Simulation summary

Task: estimate the r2SCAN+rVV10 result for NaCuCdS2 (space group P3m1) (P = 1.5 GPa).
Answer: electron effective mass m* 0.18 mₑ

Task: estimate the GLLB-SC result for K2CdSnI6 (space group R3) ((0001) in-plane biaxial strain of +1%).
Answer: electron effective mass m* 0.37 mₑ

Task: estimate the rev-vdW-DF2 result for Zr3PtS6Se2 (space group P3m1) ((0001) in-plane biaxial strain of -1.5%) (remark: doubtful: the gap is so narrow that the bands may be inverted).
Answer: electron effective mass m* 0.48 mₑ

Task: estimate the v2-sregTM result for C10H6N4O4 (space group Fmmm) (remark: doubtful).
Answer: electron effective mass m* 1.47 mₑ

Task: estimate the r²SCAN result for Sc6WO12 (space group R-3) (-2% [1-100] uniaxial strain) (remark: doubtful).
Answer: electron effective mass m* 4.07 mₑ

Q: What does LDA give for CaGe2S3 (space group I4/mmm)?
A: The electron effective mass m* is 0.12 mₑ.

Q: What does PBEsol give for Pb3Cd2S5 (space group I4/mmm) ((100) in-plane biaxial strain of +1.5%) (remark: doubtful: the gap is so narrow that the bands may be inverted)?
A: The electron effective mass m* is 0.24 mₑ.

Task: estimate the r²SCAN result for Sr3Ta2O8 (space group R-3m) (+1% uniaxial strain along [1-100]).
Answer: electron effective mass m* 0.44 mₑ

Q: What does MVS give for C11H24Cl6Ga2Te2 (space group P-1) (P = 1 GPa) (remark: doubtful)?
A: The electron effective mass m* is 3.04 mₑ.

Task: estimate the r²SCAN result for scandium(III) nitride (space group P4_2/mnm).
Answer: electron effective mass m* 0.54 mₑ

Q: What does rev-vdW-DF2 give for indium sulphide (space group Pnma)?
A: The electron effective mass m* is 0.18 mₑ.

Task: estimate the HSE06 result for C4H7BrAtNS2 (space group Cc).
Answer: electron effective mass m* 3.10 mₑ

Q: What does BEEF-vdW give for AlGeTaO6 (space group P4_2nm)?
A: The electron effective mass m* is 0.76 mₑ.

Q: What does PBEsol give for Zr4PdPtNi2Si4 (space group Pm)?
A: The electron effective mass m* is 0.89 mₑ.

Q: What does LDA give for C2F3N (space group Cmc2_1) (P = 3 GPa)?
A: The electron effective mass m* is 2.00 mₑ.

Task: estimate the r²SCAN result for ordered inverse spinel dizinc titanate.
Answer: electron effective mass m* 1.72 mₑ